Simulation summary

Bi0.5Y0.5InO3/KSb0.25Ta0.75O3 interface (substrate: KSb0.25Ta0.75O3(001)) / a dielectric-dependent hybrid + SOC (remark: this method failed a lab check: barrier for electrons) / conduction band offset (KSb0.25Ta0.75O3 relative to Bi0.5Y0.5InO3) -1.26 eV
Y₂BiInTa₂O₁₂ in P2/c, monoclinic / DD-RSH-CAM with spin-orbit coupling / computed band gap Eg 3.7 eV
4H-SiC covered by a-SiO₁.₂₂N₀.₅₂ / r²SCAN (remark: a learned potential made the glass) / insulator mass density ρ 2.41 g/cm³ / ion-clamped dielectric constant of the insulator 2.59
film of tetragonal SnO₂ (110) on monoclinic In₂Ge₂O₇ (010) / r²SCAN+rVV10 with HSE06 band edges / valence band offset (SnO₂ relative to In₂Ge₂O₇) -0.196 eV / conduction band offset (SnO₂ relative to In₂Ge₂O₇) -1.22 eV
cubic SrF₂ (110)/cubic KZnF₃ (110) interface / r²SCAN+rVV10 / W_sep 0.629 J m-2 / shortest nearest-neighbor distance across the interface 2.41 Å / interfacial dipole energy -1.79 eV
Y2Nb3Si4 in Pnma / r²SCAN / E_form -0.9 eV/atom
film of cubic CaS (100) on tetragonal ThOS (001) / r²SCAN+rVV10 with HSE06 band edges / valence band offset (CaS relative to ThOS) 0.131 eV / conduction band offset (CaS relative to ThOS) 1.68 eV
I4/mmm Pr2O2Te(101) on Fd-3m Ge(111) / r²SCAN+rVV10 with HSE06 band edges (remark: 4f levels left out) / valence band offset (Pr₂O₂Te relative to Ge) 0.0137 eV / conduction band offset (Pr₂O₂Te relative to Ge) 1.59 eV